| crystal | case | functional | remark | result |
|---|---|---|---|---|
| initially bare Y2O3(111) slab in the bixbyite structure with 6.2 O/nm² removed and 2 Br added in place of each | 1.94 nm² cell | r2SCAN+rVV10 | a rebuilt layer, which a real surface needn't reach | Bader charge state (average net charge) of newly added Br attached to 3 Y -0.70 e; mean Br-Y bond length for added bromine bonded to 3 Y 2.911 Å |
| GaAs(110) (initially clean) + 6.7 HCl(ads) per nm² | 1.35 nm² cell | r2SCAN+rVV10 | a rebuilt layer, which a real surface needn't reach | Bader charge state (average net charge) of newly added Cl attached to 1 Ga -0.60 e; mean Cl-Ga bond length for added chlorine bonded to 1 Ga 2.171 Å |
| Cl/InP(110) with 2.7 Cl atoms nm⁻² adsorbed on the originally clean surface | 1.47 nm² cell | r2SCAN+rVV10 | a rebuilt layer, which a real surface needn't reach | Bader charge state (average net charge) of newly added Cl attached to 2 In -0.63 e; mean Cl-In bond length for added chlorine bonded to 2 In 2.560 Å |
| F adsorbed on clean Nb(110), coverage 4.3 nm⁻² | 0.92 nm² cell | r2SCAN+rVV10 | - | Bader charge state (average net charge) of newly added F attached to 3 Nb -0.79 e; mean F-Nb bond length for added fluorine bonded to 3 Nb 2.240 Å |